Calculated properties

| Compound | Symmetry | System | Theory | Remark | Result |
|---|---|---|---|---|---|
| dissociative attachment process e + RhBr(CO) → Br + Rh(CO)⁻ in the gas phase | - | - | CCSD(T)//ωB97X-D3(BJ) | not checked against measurements | thermochemical threshold energy at 0 K 1.30 eV |
| gaseous SiHF3 | - | name: trifluorosilane | ωB97X-D3(BJ) | - | zero-point energy 0.491 eV; lowest harmonic wavenumber 299 cm-1; highest harmonic wavenumber 2382 cm-1 |
| a-InGaZnO (In:Ga:Zn = 2:1:2) with one O atom replaced by N | - | E_F at the conduction band edge, referenced to half the total energies of N2 and O2 | DD-PBE0 | a learned potential made the glass; not checked against measurements, and a related check on crystals missed | standard deviation over sites of the formation energy (charge +1) 0.45 eV; standard deviation over sites of the formation energy (charge -1) 0.29 eV |
| IGZO (InGaZnO4) | P2/m, No. 10 | N_O-N_O, Ga and Zn ordered in rows, charge -1, C1 symmetry, atom: the defect's N with the longer distance to its nearest Ga, with 2 Ga and 2 Zn as neighbours | r2SCAN | - | single-atom (Einstein) wavenumber (stiffest axis, with all other atoms held) 649 cm-1; single-atom (Einstein) wavenumber (middle axis, with all other atoms held) 567 cm-1; single-atom (Einstein) wavenumber (softest axis, with all other atoms held) 362 cm-1 |